DFT results

LAK on r2SCAN geometries run on amorphous InGaZnO4, O atom (bonded to 1 In, 1 Ga and 1 Zn at 1.80 to 2.10 Å), defect-free, quenched sample 3 (remark: such values missed their lab check; a learned potential made the glass) finished: quadrupole coupling C_Q of ¹⁷O = 5.11 MHz
LAK on r2SCAN geometries run on amorphous In-Ga-Zn oxide (In:Ga:Zn = 4:2:3), O atom (bonded to 1 In, 1 Ga and 2 Zn; 2.87 Å from the defect) at an O vacancy holding one H (charge -1; as H on metal; the missing O was bonded to 3 In; nearest metals In at 1.7 Å, In at 2.1 Å, In at 2.3 Å, Ga at 3.0 Å and Zn at 3.1 Å) (remark: such values missed their lab check; a learned potential made the glass; it may ionize in a larger cell; metals trap two of the electrons, and in HSE06 such forms are almost never as stable as charge +1) finished: quadrupole coupling C_Q of ¹⁷O = 1.81 MHz